compound; symmetry; case; method; remark; result; expt.
RbAg3Te2; P-3m1; -; r2SCAN; -; E_f -0.42 eV/atom; -
Hf2S3Se; Pm, monoclinic; -0.75% biaxial strain in the (100) plane; HSE06+D3; without LO-TO splitting; highest optical phonon frequency at Γ 331 cm⁻¹; -
Ga; R-3m, rhombohedral; at 2 GPa; HSE06; -; density of states N(E) averaged over approximately EF ± 0.4 eV 0.171 states/eV per atom; -
ScInAl2N4; C2/m; +2% biaxial strain in the (001) plane; r2SCAN; -; mean atomic volume 10.4 A^3/atom; -
Cu3N; Pm-3m, cubic; -; HSE06; -; E_f 0.19 eV/atom; formation enthalpy = 74.4 kJ/mol, or 0.193 eV/atom (D0_9, 298.15 K)
Bi2S2BrI; Pmm2; -; SevenNet-l3i5+D3(BJ) (machine-learned potential); -; mean atomic volume 32.9 A^3/atom; -
wurtzite BeO; -; at 6 GPa; r2SCAN; -; "unit cell dimension a 2.671 Å; length of lattice vector c 4.338 Å; density ρ 3.098 g/cm³; nearest-neighbor distance averaged over all atoms 1.631 Å; shortest O–neighbor distance in the first coordination shell 1.631 Å; distance from oxygen to the furthest atom in its first coordination sphere 1.639 Å"; "BeO (hexagonal, P63mc) at ambient pressure: a = 2.7, c = 4.39 Å; BeO (wurtzite, P63mc) at ambient pressure: density = 3.03 g/cm³"
In3Ga2PAs4; Imm2, orthorhombic; -; DD-PBE0; -; calculated lowest direct bandgap 0.354 eV; -